Calculated properties

Within r2SCAN meta-GGA, the (010) surface plane of Sc₃PTe (space group P2₁/m, #11) (3.9 Å thick layer) is found to have a work function of 3.29 eV.

Within HSE06 hybrid DFT, the (100) surface plane of LaNiCuAl₂ (space group P4/nmm, #129) (8.4 Å thick layer) (remark: doubtful: it includes the strain energy of another functional's geometry) is found to have a surface energy of 1.29 J/m2.

The (010) surface plane of Ba₂In (space group Pnma, #62) (11.7 Å thick layer) was studied in r2SCAN meta-GGA, where its density of states within about 0.2 eV of the Fermi level equals 0.863 states/eV per atom.

Within WC, the (110) surface of Zr8N3O2 (space group C2/m) (11.0 Å film) (remark: doubtful: it includes the strain energy of another functional's geometry) is found to have a surface energy of 2.09 J/m2.

Within r2SCAN meta-GGA, the (11-20) surface plane of CsICl₆ (space group R-3m, #166) (10.0 Å thick layer) is found to have an electron affinity of 5.04 eV.

Within HSE06 hybrid DFT, the (10-10) surface plane of MgLaZn (space group P-62m, #189) (6.4 Å thick layer) is found to have a computed band gap of 0.00 eV.

D019 Ti₃In (space group P6₃/mmc, #194) was studied in DFT-LDA, where its density of states within about 0.4 eV of the Fermi level equals 1.324 states/eV per atom.

Within r2SCAN0, neutral Cd on the Hg site (Cd(Hg)) (site 1 of 2) in CdHgZnSe₃ (space group P1, #1) (supercell of 24 atoms) is found to have a computed widest gap near the Fermi level of 2.129 eV and a computed gap between filled and empty levels of 2.129 eV.